Calculations on CaGeWO$_6$ [P$\bar{3}$1c, No. 163] with DFT-r2SCAN yield an energy above the convex hull of 92 meV/atom, a cohesive energy (E$_{coh}$) of 5.87 eV per atom, a calculated density of 5.86 g/cm3 and a ΔE$_f$ with SOC of -2.425 eV per atom.

Calculations on WTiCrO$_6$ [P4$_2$nm, No. 102] with r²SCAN+U yield an energy above the convex hull of 6 meV/atom and a calculated density of 6.62 g/cm3.

Calculations on SnN$_2$H$_4$F$_2$ [C2/m, No. 12] with r²SCAN+rVV10 yield an energy above the convex hull of 0.0 meV/atom, a cohesive energy (E$_{coh}$) of 3.80 eV per atom, a calculated density of 3.79 g/cm3 and a ΔE$_f$ with SOC of -1.110 eV per atom.

With DFT-r2SCAN, we obtain for ScLa$_3$O$_6$ [R$\bar{3}$, No. 148] an energy above the convex hull of 44 meV/atom, a cohesive energy (E$_{coh}$) of 7.00 eV per atom and a calculated density of 5.61 g/cm3.